First-principles data

| Compound | Space group | Case | Method | Remark | Result |
|---|---|---|---|---|---|
| amorphous InGaZnO4 (cooled at 3 K/ps) | - | O atom (bonded to 1 Ga and 2 Zn; 2.99 Å from the defect) at an O vacancy (charge 0; the missing O was bonded to 1 Ga and 3 Zn; nearest metals Ga at 1.6 Å, Zn at 1.8 Å, Zn at 1.8 Å, Zn at 3.1 Å and Ga at 3.4 Å) | DFT-r2SCAN | such values missed their lab check; a learned potential made the glass | quadrupole coupling C_Q of ¹⁷O 5.26 MHz; field-gradient asymmetry η 0.68 |
| Ru(0001)-(2×2) with 0.25 ML of O in hcp sites | - | N atom (bonded to N and O) of intact adsorbed N2O, at a coverage of 0.99/nm² | r2SCAN on r2SCAN+rVV10 geometries | at best metastable, as a reacted form is lower | Bader charge of N (ground state) 0.05 e; Bader charge of N (with the core hole, counting its charge) -0.40 e; adsorbate's gain of Bader electrons with the core hole (which overstates the charge transfer) 0.98 |
| α-quartz SiO2(0001) slab at a geminal hydroxyl coverage of 9.7 OH/nm² | - | etch step (*O)2Si(OH)2 + H3PO4(g) → (*O)Si(OH)2(OPO(OH)2) + *OH (H3PO4 breaking the Si-O back bond), 1.44 nm² slab model | transition-state theory on HSE06-D3(BJ)//r2SCAN+rVV10 with a ωB97M-V cluster correction | r2SCAN+rVV10 missed its lab check on barriers | log10 of the rate of crossing the barrier in s⁻¹ (from the gas at 1 Torr, per free site, 250 °C) -10.5; log10 of the rate of crossing the barrier in s⁻¹ (from the gas at 1 Torr, per free site, 600 °C) -6.7; log10 of the rate constant of crossing the barrier in s⁻¹ (from the adsorbed state, 25 °C) -21.4; log10 of the rate constant of crossing the barrier in s⁻¹ (from the adsorbed state, 250 °C) -7.4; log10 of the rate constant of crossing the barrier in s⁻¹ (from the adsorbed state, 600 °C) 0.1 |
| 5-atom Sn cluster on clean Si(100), p(2×2) asymmetric-dimer reconstruction | - | unreacted adsorbed state | r2SCAN+rVV10 | this method missed its lab check; the flat form isn't level | energy of the heaped or upright form less the flat-lying form 1.48 eV |
| gaseous SiH(OH) | - | name: hydrido(hydroxo)silicon | ωB97M-V//ωB97X-D3(BJ) | - | ground-state spin multiplicity 1 |
| MeOH adsorbed on amorphous HfO2 with 6.7 OH per nm² | - | undissociated, 0.84 molecules/nm² | RPA+rSE@PBEsol//r2SCAN+rVV10 | not checked against measurements; one small patch, and a learned potential made the glass | adsorption energy (negative if bound) -1.15 eV |
| CuCl2(001) | - | reaction Cu(py)* + pyridine(g) → Cu(py)2* (py = pyridine) at a top Cu atom (originally bonded to 4 Cl), 1.67 nm² cell | r2SCAN+rVV10 | not checked against measurements; a lower magnetic state may exist; a state may be metastable | reaction energy of the ligand's uptake -0.79 eV |
| beta-Si3N4 | P63/m | B on N's site, 2c (on the threefold axis) N site, neutral, B relaxed off the site, 1e20 defects/cm³, averaged over directions | r2SCAN + T-matrix and Boltzmann transport | this method missed its lab check; this method makes the pure crystal's conductivity far too high | added thermal resistivity at 300 K 2.6 m K/kW |
| solution-phase exchange [BF2(OH)2]⁻ + HF ⇄ [BF3(OH)]⁻ + H2O (solvent: water) | - | - | PBE0-D3(BJ)/SMD//B3LYP-D4 with 12 explicit outer waters | not checked against measurements, and ωB97M-V/SMD's mean absolute error on binding constants is 1.8 log units | log10 of the equilibrium constant at 25 °C 3.2 |
| Mo_Cu in Cu(110) (site depth 1.2 Å) | - | - | rev-vdW-DF2 | - | height of Mo above the clean surface's top atoms -1.09 Å; displacement of Mo from the lattice site 0.07 Å; distance from Mo to the nearest Cu 2.55 Å; Bader charge of Mo 0.49 e; largest displacement of a host atom 0.12 Å |
| amorphous Al2O3 with 7.2 OH per nm² | - | reaction FC6H4NH2 → C6H5FN* + H* (by N-H scission), 1.11 nm² cell | ωB97M-V//r2SCAN+rVV10 | r2SCAN+rVV10 missed its lab check on barriers; one patch of a glass that a learned potential made; the slab has a lower form | activation barrier (from the adsorbed state) 1.37 eV; transition-state energy (relative to the separated reactants) -0.17 eV |
| SiMe3(OEt) adsorbed on TiN(111), with a full layer of O in the places of the next N | - | undissociated, 1.08 molecules/nm² | rev-vdW-DF2 | not checked against measurements; an idealized termination; a bond of the surface opens | adsorption energy (negative if bound) -0.87 eV |